Calculated properties

Compound & Space group & Functional & Remark & Result & experimental value \\
\hline
CoCuCr$_4$O$_8$ & F$\bar{4}$3m, No. 216 & MACE-MPA-0 (machine-learned potential) & not the ground state & Voigt–Reuss–Hill shear modulus 42.87 GPa; isotropic Young's modulus in the Voigt–Reuss–Hill (VRH) scheme 117.4 GPa; C$_{11}$ 181.7 GPa; C$_{12}$ 134.4 GPa; C$_{44}$ 63.84 GPa; Poisson's ratio ν$_H$ in the Hill approximation 0.370 & - \\
C & Fd-3m & AM05 & - & Voigt–Reuss–Hill shear modulus 517.0 GPa; isotropic Young's modulus in the Voigt–Reuss–Hill (VRH) scheme 1112 GPa; C$_{11}$ 1026 GPa; C$_{12}$ 140.7 GPa; C$_{44}$ 573.5 GPa & shear modulus = 532.23 GPa (cubic, 298 K), Young's modulus = 1000 GPa (diamond), C11 = 1070 GPa (diamond, single crystal), C12 = 125.2 GPa (diamond), C44 = 577.6 GPa (diamond, single crystal, isotopically enriched, 99.2% 13C, Brillouin scattering) \\
CdO & F-43m & GGA-PBEsol & - & Voigt–Reuss–Hill shear modulus 15.40 GPa; isotropic Young's modulus in the Voigt–Reuss–Hill (VRH) scheme 44.04 GPa; C$_{11}$ 112.8 GPa; C$_{12}$ 100.8 GPa; C$_{44}$ 28.38 GPa & - \\
β-MoSi2 & P6222 & PET-OMAD-S (machine-learned potential) & - & Voigt–Reuss–Hill shear modulus 133.3 GPa; isotropic Young's modulus in the Voigt–Reuss–Hill (VRH) scheme 327.6 GPa; C$_{11}$ 385.4 GPa; C$_{12}$ 81.40 GPa; C$_{13}$ 129.3 GPa; C$_{33}$ 364.1 GPa & MoSi2 (I4/mmm): Young's modulus = 407 GPa (ceramic, sintered); MoSi2 (tetragonal, I4/mmm): shear modulus = 164.8 GPa (about 95% dense, 5.991 g/cc) \\